Within transition-state theory on RPBE//r²SCAN+rVV10, the ligand transfer F* + Al(C2H5)3 → C2H5* + AlF(C2H5)2, which hands C2H5 to a top Al atom (originally bonded to 2 O and 2 F) on amorphous Al₂O₃ with 7.2 F/nm² (simulation cell with a 1.11 nm² cross-section parallel to the surface) (remark: r2SCAN+rVV10 missed its lab check on barriers; a higher saddle may lie on the way; one patch of a glass that a learned potential made; the surface is metastable, as it has a lower form) is found to have a log10 of the first-order rate constant in s⁻¹ for reaction of the adsorbed reactant at 150 °C of 5.4, a log10 of the first-order rate constant in s⁻¹ for reaction of the adsorbed reactant at 250 °C of 6.8 and a log10 of the first-order rate constant in s⁻¹ for reaction of the adsorbed reactant at 350 °C of 7.7.
Within HSE06, a substitutional mercury impurity at the tin site in rutile stannic oxide (M_tot = 1 μ_B at q = -1, M_tot = 0 μ_B at q = -2) (remark: such values missed their lab check) is found to have a full width at half maximum of the emission band at 0 K for hole capture at charge -2 of 0.44 eV.
An In atom (bonded to 6 O; 2.53 Å from the defect) at an O vacancy (charge +2; the missing O was bonded to 2 In and 1 Ga; nearest metals Ga at 1.3 Å, In at 2.4 Å, In at 2.5 Å, Zn at 2.9 Å and In at 3.3 Å) in a-In–Ga–Zn–O with cation ratio In:Ga:Zn = 10:1:1 was studied in LAK on r²SCAN geometries (remark: such values missed their lab check, which had only other elements; a learned potential made the glass; includes a lasting rearrangement of the glass), where its ¹¹⁵In nuclear quadrupole coupling constant (C_Q) equals 74 MHz.
A Hf atom (bonded to 7 O at 1.99 to 2.61 Å and 1 F at 2.17 Å; bonded to the added F; 0.7 Å into the orthorhombic Hf0.5Zr0.5O2 from the interface) at an O vacancy with added F (charge +1; 0.7 Å into the orthorhombic Hf0.5Zr0.5O2 from the interface) in a stack of orthorhombic Hf₀.₅Zr₀.₅O₂(100) slab supported on non-crystalline SiO₂ was studied in PBEsol ΔSCF on HSE06 geometries (remark: atoms' shifts narrowly missed their lab check; one small model of the interface; the alloy is an ordered stand-in; the frozen core made Hf's shifts 21% too large in test molecules), where its Hf 4f CLS vs. the same atom with the defect absent equals 0.69 eV, its ΔEB^initial(Hf 4f) vs. the same atom without the defect equals 0.70 eV and its contribution of final-state screening to the hafnium 4f XPS shift compared with the same atom without the defect equals -0.01 eV.
A C atom (in C4H10Al; bonded to 2 H, C and Al; one of 2 alike) of the adsorbed product of the step O-H* + AlEt3 → O-AlEt2* + C2H6 on hydroxylated hexagonal La₂O₃(0001) surface at a coverage of 10.0 OH nm⁻² (surface concentration Γ = 0.83 nm⁻²) was studied in HSE06 ΔSCF on r²SCAN+rVV10 geometries (remark: not checked against measurements; one of several forms of this termination; the surface is metastable, as it has a lower form; the product may have lower forms; a little less sure, as it converged slowly), where its XPS chemical shift of C 1s with respect to C bound to 2 H, C and Al in gaseous triethylaluminium equals -1.94 eV.
Within RPBE//rev-vdW-DF2, the elementary step SiH₂I₂* → SiH₂I* + I* on NiSi(111) (Ni/Si termination, PF₃ precoverage 2.6 nm⁻²) (1.16 nm² of surface per periodic cell) (remark: not checked against measurements; it may split as it lands) is found to have a reaction energy with each species adsorbed separately of -0.77 eV.
Ti at the Cu(111)/W(110) coincidence interface (A = 1.11 nm² per solute, coincidence lattice of 10:8 surface meshes, azimuthal rotation 5.3°, W strained by -0.3% and -2.3%) was studied in RPBE (remark: the same calculation in r2SCAN missed its lab check; an idealized interface, with no sites tried inside the W; the conductor would break within itself first), where its free-surface minus interface segregation energy per solute atom (Rice-Wang, negative = embrittling), with the solute on the W fracture surface equals 0.43 eV.
Al(CH₃CH(CH₂)CH₃)3Cl adsorbed on the aluminum-terminated (110) face of D0₂₃-type ZrAl₃ was studied in r²SCAN+rVV10//rev-vdW-DF2 (remark: the same calculation in rev-vdW-DF2 missed its lab check), where its energy of formation from Al(s), CH₄(g), HCl(g) and H₂(g) equals 5.79 eV.
Within rev-vdW-DF2 on r²SCAN+rVV10 geometries, the reaction Hf-O + H2S → Hf-SH + H-O of one molecule with one Hf-O bond in HfSiO₄ in the amorphous state (for the bond with the lowest-lying transition state identified) (remark: barely checked against measurements; a learned potential made the glass; probably about 0.2 eV too low, to judge by coupled cluster on molecules; the search is unsure in glasses with a metal; the attacked bond doesn't fully break; a higher saddle may lie on the way) is found to have an energy barrier relative to the most stable pre-reaction complex at the bond of 0.72 eV.
Within PBEsol, polar orthorhombic (Pca21) Hf₀.₅Zr₀.₅O₂ with Mg on 6.25% of the cation sites and compensating vacancies on 3.12% of the O sites (Hf₁₅Zr₁₅Mg₂O₆₂ SQS (one configuration), (111) film, in-plane strain -2% biaxial, single domain, long axis labelled 1, polarization axis labelled 3 with its sense taken from the fluorite parent) (remark: not checked against measurements) is found to have a d33,f along the film normal of -3.60 pm/V.
A random atom in a-In–Ga–Zn–O with cation ratio In:Ga:Zn = 1:3:2 (pristine) was studied in LAK ΔSCF on r²SCAN geometries (remark: not checked against measurements; a learned potential made the glass), where its avg. ΔBE(Zn 2p) (16 sites, vs. mean Zn BE of the defect-free film) equals -0.04 eV, its Zn 2p BE shift vs. the defect-free film's Zn mean (lowest of 16 sites) equals -0.43 eV, its highest of 16 site-resolved zinc 2p binding-energy shifts, with the zinc mean in the defect-free film taken as zero equals 0.36 eV, its 1-sigma scatter of the zinc 2p core-electron binding energy shift (ΔCEBE) across 16 sites equals 0.22 eV and its average Zn 2p binding energy shift of the 9 Zn atoms coordinated by 4 O, with respect to the Zn average in the defect-free film equals -0.02 eV.
Within r²SCAN+rVV10, an F atom (bonded to C; F-C 1.31 Å; one of 2 alike) of intact adsorbed hexafluorobutadiene on clean MgO(100) (surface concentration Γ = 0.71 nm⁻²) (remark: at best metastable, as a reacted form is lower) is found to have a height above the topmost non-hydrogen atom of the adsorbate-free surface of 5.4 angstrom.
the first transition state in the aqueous oxidation of the Si-H bond of SiH2(GeH3)-H (a cluster model of SiGe) by H2O2 with F⁻ (3 further explicit waters, etchant at 1 mol/L, its parts already together, multistep oxidation; at this point: Si-O forms and 2 H transfers) was studied in ωB97M-V/SMD//B3LYP-D4, where its Wiberg bond index (WBI) for the Si-H bond to the departing group equals 0.85, its partial charge on the central Si from IAO population analysis equals 0.50 e, its IAO atomic charge on the departing H atom equals -0.23 e and its forming-bond Si–O Wiberg index equals 0.18.
the aqueous scission of the yttrium–oxygen bond in YCl₂(H₂O)-OY(OH)₂(H₂O) (a molecular model for Y₂O₃) by HF in the presence of H₃O⁺ (extra explicit H2O: 3, etchant: 1 mol/L, preassociated, pathway: metal binds incoming ligand first) was studied in ωB97M-V/SMD//B3LYP-D4 (remark: this method missed its lab check; includes the metal's uptake of water; the metal may hold too few waters; forms with a further bridge, which can be much lower, were left out), where its ΔG of TS2 vs. separated reactants (Y–O cleavage, 25 °C) equals -197.1 kJ/mol and its Gibbs free energy change from the separated reactants to the product complex at 25 °C equals -219.2 kJ/mol.
A C atom (in C6H18HfN3; bonded to 3 H and N; C-N 1.45 Å; one of 5 alike) of the adsorbed product of the step O-H* + Hf(NMe2)4 → O-Hf(NMe2)3* + HNMe2 on OH-terminated amorphous InGaZnO₄ (6.9 OH nm⁻²) (surface concentration Γ = 0.86 nm⁻²) was studied in r²SCAN ΔSCF on r²SCAN+rVV10 geometries (remark: not checked against measurements; one small patch, and a learned potential made the glass; the surface is metastable, as it has a lower form; the product may have lower forms), where its C 1s core-level shift (CLS) vs. C bonded to 3 H and N in gas-phase TDMAH, averaged over 8 such atoms equals -0.93 eV, its initial-state component of the C 1s core-level shift (CLS) with respect to C bonded to 3 H and N in the free Hf(NMe2)4 molecule, averaged over the 8 such atoms equals 0.22 eV and its final-state effect on the carbon 1s binding-energy shift relative to carbon bonded to 3 H and N in gas-phase Hf(NMe2)4, averaged over 8 such sites equals -1.15 eV.
the surface reaction C₂H₅_ads → CH₃CH_ads + H_ads on single-crystal Rh(100) was studied in rev-vdW-DF2 (remark: not checked against measurements), where its reaction energy with each species adsorbed separately equals -0.32 eV.